r2SCAN+rVV10 shifted to the HSE06 gap gives Ba3Cs2Cu2S10Sb2 (C2/m, No. 12) a calculated energy difference ΔE (absorption onset minus band gap) of 0.07 eV, an absorption threshold for vertical transitions at α = 10 μm⁻¹ of 2.84 eV, a direct absorption coefficient at 589 nm of 0.00 per μm and an ideal solar cell efficiency η (thickness L = 0.5 μm, direct absorption) of 12.1 %.
DFT-r2SCAN predicts that Ga4Ru2Sc3 (C2/m, No. 12) has a ⟨ε2^inter⟩ (800–2500 nm) of 30.
r2SCAN+rVV10 predicts that As2GeLa4 (I-42d, No. 122) has a closest La–As contact distance of 3.03 Å and a closest La–Ge contact distance of 3.05 Å.
r2SCAN+rVV10 predicts that ordered AlSb0.5As0.5 (I-42d, No. 122) has an energy spacing of the two uppermost valence bands of 0.00 eV.
DFT-HSE06 predicts that CsMnP2S7 (C2, No. 5) has a calculated bandgap of 0.44 eV.
DFT-r2SCAN predicts that GeHoNi (Pnma, No. 62) has a ΔHf of -0.86 eV/atom.
DFT-r2SCAN predicts that K2O6OsRb3 (C2/m, No. 12) has an effective mass mn* for electrons 2° away from [101] of 1.5 mₑ, an electron effective mass along b of 6.3 mₑ and an effective mass mn* for electrons 2° away from [10−1] of 9.0 mₑ.
DFT-r2SCAN predicts that AgFe2Sc8 (Imm2, No. 44) has a mean atoms-in-molecules (AIM) basin volume for Sc of 14.5 Å3, a mean atoms-in-molecules (AIM) basin volume for Fe of 37.6 Å3 and a mean atoms-in-molecules (AIM) basin volume for Ag of 37.9 Å3.
DFT-r2SCAN gives AuLa3Si3 (Imm2, No. 44) a calculated electronic band gap Eg with SOC included of 0.00 eV.
DFT-r2SCAN predicts that Cu2Ga2La2Y (R-3m, No. 166) has an absorption cross section per unit volume of a small sphere in water from 400 to 700 nm of 19 μm²/μm³ and an absorption cross section per unit volume of a small sphere in water from 700 to 1350 nm of 3.8 μm²/μm³.
r2SCAN with spin–orbit coupling predicts that Br6GeKSc (P-31c, No. 163) has a spin splitting ΔEVB of 0.00 meV, a spin-splitting coefficient αVB of 0.00 eV Å, a conduction-band spin splitting of 0.00 meV and a k-linear conduction-band spin-splitting coefficient of 0.00 eV Å.
r2SCAN+rVV10 predicts that La4PSiTe2 (P2/m, No. 10) has a mean energy of the filled phosphorus 3p states measured from the Fermi level of -2.48 eV, a Te 5s orbital occupancy per atom of 1.6, a mean energy of the filled tellurium 5s states measured from the Fermi level of -11.69 eV, a Te 5p orbital occupancy per atom of 4.4 and a mean energy of the filled tellurium 5p states measured from the Fermi level of -3.42 eV.